We ran DFT (PBEsol) on Ru_Sc substitutional defect at the Σ11 (113)/[1-10] symmetric tilt GB in L1₂ Al3Sc (with 0.9 solute atoms per square nanometre) (remark: not checked against measurements) and found that its segregation energy from the same sort of site in bulk Al3Sc (negative if bound) (most stable site) is -1.07 eV.